First-principles data

Crystal & Space group & System & Functional & Remark & Result \\
\hline
(112̄0) trigonal Ga₃P₂As surface & P3m1 & 5.9 Å film & HSE06@PBE & - & calculated energy gap 1.1 eV \\
(112̄0) rhombohedral IrNi₃ surface & R3̄m & 6.5 Å film & GGA-PBE & - & density of states N(E) averaged over approximately EF ± 0.2 eV 1.809 states/eV per atom; spin polarization P close to the Fermi level -42.11 %; largest local magnetic moment (spin contribution) 0.753 Bohr magnetons \\
rhombohedral SnSb₂Te₄ & R3̄m & two-dimensional structure, 1 layer & DFT-LDA & - & cleaving energy 0.3 J m⁻² \\
monoclinic TiSi₂O₆ & C2 & F at the O position (site 3 of 3), 1 in 24 & GGA-PBE & doubtful & largest local magnetic moment (spin contribution) 0.534 Bohr magnetons \\
chalcopyrite ZnGeP₂ & I4̄2d & neutral missing Zn atom, 40-atom cell & GGA-PBE & doubtful & total magnetic moment per cell 0.373 Bohr magnetons; largest local magnetic moment (spin contribution) 0.028 Bohr magnetons \\
orthorhombic Ge₂TeSe & Pmc2₁ & two-dimensional structure, 2 layers & GLLB-SC & doubtful: the cells may differ in a second way, such as a distortion that only some of them made, so their differences needn't come from the stated change & electron band mass 0.18 m₀ \\
monoclinic Ti₂SiGe₃ & C2 & - & GGA-PBEsol & doubtful: it includes the strain energy of another functional's geometry & formation energy from the elements -0.5 eV per atom \\
rhombohedral BiSbTe₃ & R3m & two-dimensional structure, 2 layers & PBE+D3 & - & cleaving energy 0.4 J m⁻² \\
MgCdO2 & P4/mmm & - & GGA-PBEsol & - & density 6.043 g/cm³; mean nearest-neighbor separation 2.262 angstrom; average distance from Cd to its 6 nearest neighbors 2.263 angstrom; average distance from Mg to its 6 nearest neighbors 2.263 angstrom \\
(110) tetragonal ZrTi₂N₃ surface & I4/mmm & 8.7 Å film & GGA-PBEsol & - & mean nearest-neighbor separation 2.056 angstrom; slab thickness d between the centres of the outermost atoms 6.752 angstrom; closest atom–atom distance 1.977 angstrom \\
orthorhombic YRe₂SiC & Cmcm & - & r2SCAN+rVV10 & - & density of states N(E) averaged over approximately EF ± 0.4 eV 0.469 states/eV per atom \\
(010) monoclinic Cu₂NiSn surface & P2₁/m & 8.6 Å film & GGA-PBEsol & - & surface formation energy 1.2 J m⁻² \\